DFT results

TiO2(B) [C2/m, no. 12], at 2 GPa by PBEsol -> calculated VBM–CBM gap 2.7 eV; vs experiment: TiO2 (TiO2 (B), C2/m): band gap = 3.0 eV (n-type)
tetragonal ZnLaScO4 [I4mm, no. 107] by SevenNet-l3i5+D3(BJ) (machine-learned potential) -> ΔHf -2.6 eV per atom